Simulation summary

Formula, Space group, Theory, Incompressibility [GPa]
ZrOsCoGa, F-43m, PET-OMat-S (machine-learned potential), 184